DFT results

optB88-vdW//r2SCAN+rVV10 gives the reaction TaCl5 → TaCl4* + Cl* at a full inhibitor layer of aniline (bound by aniline → C6H6N* + ½ H2; 2.6 per nm²), less one molecule per cell, on clean Mo(110) (in-plane cell area 1.54 nm²) (remark: not checked against measurements) an energy of the transition state with respect to the separated reactants of -2.67 eV, an ETS − EIS, with the adsorbed state as initial state (IS) of 0.76 eV and a ΔE_rxn (separated reactants → adsorbed products) of -2.86 eV. rev-vdW-DF2//r2SCAN+rVV10 predicts that the reaction Ru(C6H6)(chd) → Ru(C6H6)* + chd (Ru(C6H6)(chd) = (benzene)(1,3-cyclohexadiene)ruthenium) at a full inhibitor layer of acetic acid (bound by AcOH + OH* → C2H3O2* + H2O; 3.4 per nm²) on amorphous SiO2 with 4.1 OH/nm² (in-plane cell area 1.45 nm²) (remark: not checked against measurements; from a constrained structure, not a true saddle; one patch of a glass that a learned potential made; the constraint may raise the top; the products lie above the transition state; the slab has a lower form) has an energy of the transition state with respect to the separated reactants of 2.48 eV and an inhibitor-induced shift in transition-state energy (inhibited minus uninhibited surface, each at its best site) of 1.75 eV. HSE06-D3(BJ)//r2SCAN+rVV10 gives the reaction O-H* + MoCl5 → O-MoCl4* + HCl at a full inhibitor layer of butanethiol (bound by BuSH + OH* → C4H9S* + H2O; 3.0 per nm²), less one molecule per cell, on hydroxylated monoclinic ZrO2(-111), with 4.5 bridging OH per nm² (1.33 nm² cell) (remark: not checked against measurements; from a constrained structure, not a true saddle; the true top may be higher) an energy of the transition state with respect to the separated reactants of -1.03 eV, an ETS − EIS, with the adsorbed state as initial state (IS) of 1.55 eV and an inhibitor-induced shift in transition-state energy (inhibited minus uninhibited surface, each at its best site) of 1.41 eV. rev-vdW-DF2//r2SCAN+rVV10 gives the reaction [C5H7O2]* + Hf(OtBu)4 → OtBu* + [C5H7O2]Hf(OtBu)3 (Hf(OtBu)4 = tetrakis(tert-butoxo)hafnium) at a full inhibitor layer of acetylacetone (enol) (bound by Hacac + NH2* → C5H7O2* + NH3; 3.4 per nm²), less one molecule per cell, on amorphous Si3N4, surface groups: 4.3 NH2/nm² + 4.3 NH/nm² (in-plane cell area 1.16 nm²) (remark: not checked against measurements; from a constrained structure, not a true saddle; its edge-sharing tetrahedra may be unusually reactive; one patch of a glass that a learned potential made; the slab has a lower form) an energy of the transition state with respect to the separated reactants of 3.77 eV. optB88-vdW//r2SCAN+rVV10 predicts that the reaction HfI4 → HfI3* + I* at a full inhibitor layer of butanethiol (bound by BuSH → C4H9* + S* + ½ H2; 2.7 per nm²) on clean W(110) (in-plane cell area 1.48 nm²) (remark: not checked against measurements; from a constrained structure, not a true saddle; the inhibitors move aside, over an unknown barrier; the top may be a constrained point on the way into the layer) has an energy of the transition state with respect to the separated reactants of -0.25 eV and an inhibitor-induced shift in transition-state energy (inhibited minus uninhibited surface, each at its best site) of 4.22 eV. rev-vdW-DF2//r2SCAN+rVV10 gives the reaction O-H* + Ru(tmm)(CO)3 → O-Ru(CO)3(tmm·H)* (Ru(tmm)(CO)3 = tricarbonyl(trimethylenemethane)ruthenium) at a full inhibitor layer of butanethiol (bound by BuSH + OH* → C4H9S* + H2O; 3.1 per nm²), less one molecule per cell, on amorphous Ta2O5 with 4.7 OH/nm² (in-plane cell area 1.27 nm²) (remark: not checked against measurements; an unconfirmed saddle; one patch of a glass that a learned potential made; the slab has a lower form) an energy of the transition state with respect to the separated reactants of 0.10 eV, an ETS − EIS, with the adsorbed state as initial state (IS) of 1.00 eV and an inhibitor-induced shift in transition-state energy (inhibited minus uninhibited surface, each at its best site) of -0.23 eV. optB88-vdW//r2SCAN+rVV10 gives the reaction O-H* + MoCl5 → O-MoCl4* + HCl at a full inhibitor layer of bis(dimethylamino)dimethylsilane (bound by SiMe2(NMe2)2 + H* → SiC4H12N* + C2H7N; 2.0 per nm²), less one molecule per cell, on amorphous TiO2 with 4.1 OH per nm² (1.46 nm² cell) (remark: not checked against measurements; one patch of a glass that a learned potential made) an energy of the transition state with respect to the separated reactants of -0.59 eV, an ETS − EIS, with the adsorbed state as initial state (IS) of 0.97 eV, an inhibitor-induced shift in transition-state energy (inhibited minus uninhibited surface, each at its best site) of 0.31 eV, a ΔE_rxn (separated reactants → adsorbed products) of -1.46 eV and an overall reaction energy, separated reactants to separated products of -1.00 eV. rev-vdW-DF2//r2SCAN+rVV10 gives the reaction O-H* + Hf(NMe2)4 → O-Hf(NMe2)3* + HNMe2 (Hf(NMe2)4 = tetrakis(dimethylamido)hafnium) at a full inhibitor layer of butylphosphonic acid (bound by BuPO3H2 + OH* → PC4H10O3* + H2O; 5.4 per nm²) on amorphous Al2O3 with 7.2 OH/nm² (in-plane cell area 1.11 nm²) (remark: not checked against measurements; from a constrained structure, not a true saddle; one patch of a glass that a learned potential made; the reference layer relaxed to a lower form; the slab has a lower form) an energy of the transition state with respect to the separated reactants of 14.29 eV and an ETS − EIS, with the adsorbed state as initial state (IS) of 14.88 eV. r2SCAN+rVV10 predicts that the reaction Hf(NMe2)4 → Hf(NMe2)3* + NMe2* (Hf(NMe2)4 = tetrakis(dimethylamido)hafnium) at a full inhibitor layer of pyridine (bound by pyridine → C5H4N* + ½ H2; 4.7 per nm²) on clean Cu(111) (in-plane cell area 1.48 nm²) (remark: not checked against measurements; from a constrained structure, not a true saddle; the inhibitors move aside, over an unknown barrier) has an energy of the transition state with respect to the separated reactants of 3.59 eV and an ETS − EIS, with the adsorbed state as initial state (IS) of 4.24 eV. optB88-vdW//r2SCAN+rVV10 gives the reaction Ru(tmm)(CO)3 → C7H5O3Ru* + H* (by C-H scission; Ru(tmm)(CO)3 = tricarbonyl(trimethylenemethane)ruthenium) at a full inhibitor layer of aniline (bound by aniline → C6H6N* + ½ H2; 2.0 per nm²), less one molecule per cell, on clean Co(0001) (in-plane cell area 1.47 nm²) (remark: not checked against measurements; other bonds change too; the inhibitors move aside, over an unknown barrier; the top may be a constrained point on the way into the layer) an energy of the transition state with respect to the separated reactants of -0.05 eV and an inhibitor-induced shift in transition-state energy (inhibited minus uninhibited surface, each at its best site) of 1.91 eV. HSE06-D3(BJ)//r2SCAN+rVV10 predicts that the reaction [C4H9S]* + MoO2Cl2 → Cl* + [C4H9S]MoO2Cl at a full inhibitor layer of butanethiol (bound by BuSH → C4H9S* + H*; 0.8 per nm²) on bare amorphous HfO2 (1.19 nm² cell) (remark: not checked against measurements; an unconfirmed saddle; one patch of a glass that a learned potential made) has an energy of the transition state with respect to the separated reactants of -1.25 eV and an ETS − EIS, with the adsorbed state as initial state (IS) of 1.39 eV. rev-vdW-DF2//r2SCAN+rVV10 gives the reaction [C6H17N2Si]* + RuCp2 → C5H5* + [C6H17N2Si]Ru(C5H5)* (RuCp2 = bis(cyclopentadienyl)ruthenium) at a full inhibitor layer of bis(dimethylamino)dimethylsilane (bound by SiMe2(NMe2)2 → SiC6H17N2* + ½ H2; 1.9 per nm²) on clean Ru(0001) (in-plane cell area 1.57 nm²) (remark: not checked against measurements; an unconfirmed saddle) an energy of the transition state with respect to the separated reactants of 1.80 eV and an ETS − EIS, with the adsorbed state as initial state (IS) of 2.46 eV. r2SCAN+rVV10 gives the reaction Ru(EtCp)(NC4H4) → Ru(EtCp)* + NC4H4* (Ru(EtCp)(NC4H4) = (ethylcyclopentadienyl)(pyrrolyl)ruthenium) on bare C54-phase TiSi2(001) (in-plane cell area 1.57 nm²) (remark: this method missed its lab check on barriers; a higher saddle may lie on the way; the slab has a lower form) an energy of the transition state with respect to the separated reactants of -3.83 eV. r2SCAN on r2SCAN+rVV10 geometries predicts that the reaction Si-N + H2O → Si-OH + H-N of one molecule with one Si-N bond in a-Si2N2O (for one 1.88 Å Si–N bond chosen for its low-energy transition state, attacked Si coordinated by 4 N, leaving N by 3 Si, Si–N–Si angles 89° and 156° to that bond) (remark: barely checked against measurements; a learned potential made the glass; other bonds change too; probably about 0.2 eV too low, to judge by coupled cluster on molecules) has a ΔE‡ (relative to the separated gas molecule and glass) of 0.25 eV and a barrier height from the molecule's lowest-energy configuration adjacent to the bond of 0.11 eV. PBE0-D3(BJ) on r2SCAN+rVV10 geometries predicts that the reaction Si-CH3 + H2O → Si-OH + CH4 of one molecule with one Si-CH3 bond in OSG (SiCOH) with one methyl group per Si atom (modeled as Si22C22O33H66) (mean from a sample of 3 typical bonds) (remark: barely checked against measurements; the glass is a bond-switching model; probably about 0.2 eV too low, to judge by coupled cluster on molecules) has a ΔE‡ (relative to the separated gas molecule and glass) of 1.94 eV and a barrier height from the molecule's lowest-energy configuration adjacent to the bond of 2.20 eV. r2SCAN on r2SCAN+rVV10 geometries gives the reaction Si-O + H2 → Si-H + H-O of one molecule with one Si-O bond in amorphous SiOCN containing 11 atomic percent hydrogen (modeled as Si40O40N18C10H14) (scission of one 1.67 Å bond chosen for its low-lying transition state, with 3 O and 1 C around the attacked silicon and 2 Si subtending 158° at the leaving oxygen) (remark: barely checked against measurements; the glass is a bond-switching model; other bonds change too; probably about 0.2 eV too low, to judge by coupled cluster on molecules; the highest of 2 saddles) a ΔE‡ (relative to the separated gas molecule and glass) of 1.90 eV and a barrier height from the molecule's lowest-energy configuration adjacent to the bond of 1.93 eV. r2SCAN+rVV10 predicts that the reaction imidazole → N2C3H3* + H* (by N-H scission, with the H going to the surface's N) on clean (100) surface of TiN (in-plane cell area 1.16 nm²) (remark: this method missed its lab check on barriers) has an energy of the transition state with respect to the separated reactants of -0.27 eV. HSE06-D3(BJ)//r2SCAN+rVV10 gives the reaction [C5H7O2]* + Ru(EtCp)2 → EtCp* + [C5H7O2]Ru(EtCp)* (Ru(EtCp)2 = bis(ethylcyclopentadienyl)ruthenium) at a full inhibitor layer of acetylacetone (enol) (bound by Hacac + OH* → C5H7O2* + H2O; 2.8 per nm²) on Cu2O(100) with 5.6 bridging OH per nm² (a model of copper's native oxide) (1.43 nm² cell) (remark: not checked against measurements; from a constrained structure, not a true saddle; the constraint may raise the top) an energy of the transition state with respect to the separated reactants of 3.23 eV and an ETS − EIS, with the adsorbed state as initial state (IS) of 3.92 eV.